DFT results

## BaLa3 (P4/mmm), (110) slab, 5.2 Å slab
HISS results
electronic DOS in a window of about ±0.2 eV centered on the Fermi energy: 1.220 states/eV per atom

## In3GaAl4As8 (Pm)
DFT (PBEsol) results
remark: doubtful
low-frequency dielectric constant: 14

## VRh3Ga2 (P4/mmm), cadmium replacing gallium (Cd_Ga), site fraction 1/8
hybrid DFT (HSE06) results
substitution energy: 1.7 eV

## Mg3Pt12Ag (P4/mmm), indium replacing magnesium (In_Mg) (site 1 of 2), site fraction 1/6
vdW-DF3-opt2 results
electronic DOS in a window of about ±0.4 eV centered on the Fermi energy: 0.780 states/eV per atom